[DFT (PBE)] Sn2SSe [P3m1]: formation energy = -0.38 eV/atom
[DFT (PBEsol)] trigonal NbTaCN [P3], superlattice with 2/2 periodicity: formation energy = -0.77 eV/atom
[MACE-MPA-0 (machine-learned potential)] ThPS [P4/nmm]: formation energy = -1.56 eV/atom
[DFT (PBE)] MnCoPt2Pd2Ni2 [Pmmm], 1 + 1 superlattice (remark: doubtful: it includes the strain energy of another functional's geometry): formation energy = -0.09 eV/atom
[DFT (PBEsol)] tetragonal RbCsSe [P4/mmm], superlattice with 4/4 periodicity: formation energy = -1.07 eV/atom
[rSCAN] monoclinic W₄S₄Se₃Te [Pm] (remark: doubtful: it includes the strain energy of another functional's geometry): formation energy = -0.68 eV/atom
[r2SCAN meta-GGA] orthorhombic WMoB₈ [Pmmm], superlattice with 1/1 periodicity: formation energy = -0.15 eV/atom
[MACE-MPA-0 (machine-learned potential)] hexagonal AlAs [P6₃mc]: formation energy = 0.16 eV/atom [expt.: AlAs (F-43m): formation enthalpy -116.3 kJ/mol (298.15 K)]
[revTPSS] hexagonal Mo₂VTiN₄ [P6̄m2], superlattice with 1/1 periodicity (remark: doubtful: it includes the strain energy of another functional's geometry): formation energy = -0.96 eV/atom
[PET-OMat-S (machine-learned potential)] tetragonal ZnMg₂As₂ [P4̄m2]: formation energy = -0.40 eV/atom
[DFT (PBEsol)] orthorhombic FeCrTe₂ [Pmmn], superlattice with 2/2 periodicity: formation energy = 0.08 eV/atom
[PET-OMat-S+D3(BJ) (machine-learned potential)] trigonal Zn₃CdSeSTe₂ [P3m1], superlattice with 2/2 periodicity: formation energy = -0.47 eV/atom
[PBE+D2] tetragonal NiMnIn₂ [P4/mmm] (remark: doubtful: it includes the strain energy of another functional's geometry): formation energy = 0.15 eV/atom
[DFT-LDA] Bi3N4, sheet: formation energy = 0.76 eV/atom
[AM05] trigonal GaInSb₂ [P3m1], superlattice with 1/1 periodicity (remark: doubtful: it includes the strain energy of another functional's geometry): formation energy = -0.10 eV/atom
[DFT-LDA] monoclinic Bi₂Na₂S₃Te [Cm]: formation energy = -0.72 eV/atom
[SevenNet-l3i5 (machine-learned potential)] tetragonal FeRuTaSc [P4mm]: formation energy = -0.39 eV/atom
[PET-OMAD-S (machine-learned potential)] Al2AsP [Pmmm], 3 + 3 superlattice: formation energy = -0.30 eV/atom
[rSCAN] monoclinic MoWP₂Sb₂ [Cm]: formation energy = -0.07 eV/atom
[r2SCAN meta-GGA] hexagonal WNbSe₂S₂ [P6̄m2], superlattice with 4/4 periodicity (remark: doubtful: it includes the strain energy of another functional's geometry): formation energy = -0.86 eV/atom
[MACE-MPA-0 (machine-learned potential)] La6LuSc [Pmm2], 2 + 2 superlattice: formation energy = 0.05 eV/atom
[BLYP] orthorhombic Zr₃HfN₄ [Cmmm] (remark: doubtful: it includes the strain energy of another functional's geometry): formation energy = -1.89 eV/atom
[PET-OMAD-S+D3(BJ) (machine-learned potential)] GaS, nanosheet: formation energy = -0.66 eV/atom
[DFT-LDA] monoclinic Si₂TeS₃ [C2] (remark: doubtful: it includes the strain energy of another functional's geometry): formation energy = -0.50 eV/atom
[optB88-vdW] trigonal Ge₂S₃Se [P3m1]: formation energy = -0.26 eV/atom
[MACE-MPA-0 (machine-learned potential)] trigonal Cd₄SrBaAs₄ [P3̄m1], superlattice with 2/2 periodicity: formation energy = -0.64 eV/atom
[PET-OMAD-S (machine-learned potential)] chalcopyrite AlAgSe₂: formation energy = -0.57 eV/atom
[DFT (PBEsol)] hexagonal HfSiC₂ [P6₃mc]: formation energy = 0.01 eV/atom
[PBE+D3(BJ)] BiScSe₂Te, nanosheet: formation energy = -0.79 eV/atom
[PET-OMAD-S (machine-learned potential)] orthorhombic ReWP₂ [Pmm2]: formation energy = -0.35 eV/atom
[MACE-MPA-0 (machine-learned potential)] orthorhombic Sb₃AlP₄ [Pmm2]: formation energy = 0.01 eV/atom
[DFT (PBE)] Pt2GeSi [Pmc21]: formation energy = -0.55 eV/atom